When the W<sub>2</sub>C (111)/Sb (0001) interface is calculated with r²SCAN+rVV10, the interfacial work of separation is 1.88 J/m2, the Young contact angle θ<sub>Y</sub> is 0 deg and the interfacial distance is 1.54 Å.
We ran r²SCAN+rVV10 with HSE06 band edges on rhombohedral Al<sub>2</sub>O<sub>3</sub> (0001)/IrF<sub>3</sub> (0001) and found that its valence band step from the substrate to the film is -1.06 eV and its conduction band step from the substrate to the film is 3.91 eV.
We ran r²SCAN+rVV10 on P-6m2 TaN(10-10) on P21/c SrBiO3(010) and found that its closest atomic contact across the interface is 1.80 Å and its interface dipole (ID) is 1.40 eV.
When the B-terminated HfB<sub>2</sub> (0001)/Ta (110) interface is calculated with r²SCAN+rVV10 (remark: this method failed its lab check), the interfacial work of separation is 7.35 J/m2, the min(W<sub>sep</sub>, 2γ_metal) is 5.72 J/m2 and the Young contact angle θ<sub>Y</sub> is 0 deg.
When the β-AlGaO<sub>3</sub>–β-Al<sub>0.5</sub>In<sub>0.25</sub>Ga<sub>1.25</sub>O<sub>3</sub> heterointerface, strained to β-Ga<sub>2</sub>O<sub>3</sub> (−201) is calculated with a dielectric-dependent hybrid + spin-orbit coupling (remark: this method failed a lab check: barrier for holes), the valence band step from the second layer to the first layer is -0.349 eV.
We ran r²SCAN+rVV10 with HSE06 band edges on ferroelectric orthorhombic HfO<sub>2</sub> (110)/As<sub>2</sub>Se<sub>3</sub> (010) and found that its valence band step from the substrate to the film is -1.49 eV and its conduction band step from the substrate to the film is 2.59 eV.
We ran r²SCAN+rVV10 on GaAs (100)/ZnSe (100), coincidence cell 2 and found that its valence band step from the substrate to the film is 0.45 eV. Experimentally, the interface of GaAs with ZnSe has a valence band offset of 0.96 eV (GaAs's edge is the higher, (110) face, ZnSe grown on GaAs at 300 °C, XPS).
We ran r²SCAN with HSE06 band edges on Hf on AlSb(001) (remark: this method failed a lab check: a barrier's change between two contacts on one III–V crystal; this method failed a lab check: a barrier's change between two nitrides or other such compounds on Si or Ge) and found that its n-type barrier height is 0.93 eV and its p-type barrier height is 0.64 eV.
When Bi_Si at the C54-TiSi<sub>2</sub>(010)/Si(001) interface (areal density 1.35 × 10¹⁴ cm⁻²) is calculated with HSE (remark: the contact is strongly strained; the reference site may not be converged; an idealized interface; the same calculation in r2SCAN failed its lab check), the solute segregation energy ΔE<sub>seg</sub> referenced to a bulk-like site in Si is -1.29 eV, the dopant energy at the interface minus that in bulk C54-TiSi<sub>2</sub> is -1.22 eV and the E<sub>bulk</sub>(C54-TiSi<sub>2</sub>) − E<sub>bulk</sub>(Si) of the dopant is -0.07 eV.
We ran r²SCAN+rVV10 with HSE06 band edges on 1L InSe supported on PtTe (remark: this method failed a lab check: a barrier's change between two contacts, against spectra) and found that its n-type barrier height is 0.684 eV and its p-type barrier height is 1.728 eV.
We ran r²SCAN+rVV10 on Hf (0001) on top of tetragonal PbTiO<sub>3</sub> (100) and found that its closest atomic contact across the interface is 2.06 Å and its interface dipole (ID) is 1.12 eV.
When YbPd (110) on top of CaO<sub>2</sub> (001) is calculated with r²SCAN+rVV10, the closest atomic contact across the interface is 2.06 Å and the interface dipole (ID) is 0.25 eV.
When Fm-3m PtSn2(110) on Fm-3m PbSe(100) is calculated with r²SCAN+rVV10 with HSE06 band edges (remark: this method failed a lab check: a barrier's change between two metals on one substrate), the p-type barrier height is 0.25 eV.
We ran r²SCAN+rVV10 with HSE06 band edges on a MoP (0001) contact to 6H SiC (0001)B (remark: this method failed a lab check: a barrier's change between two metals on one substrate) and found that its n-type barrier height is 0.62 eV and its p-type barrier height is 2.29 eV.
When P63/mmc Nb2AlC(0001) on C2/m As2Te3(100) is calculated with r²SCAN+rVV10, the closest atomic contact across the interface is 2.59 Å and the interface dipole (ID) is 0.13 eV.
When the 2D heterostructure ZrSe<sub>2</sub>/SnS<sub>2</sub> is calculated with r²SCAN+rVV10 with HSE06 band edges, the conduction band step from the bottom layer to the top layer is -0.003 eV.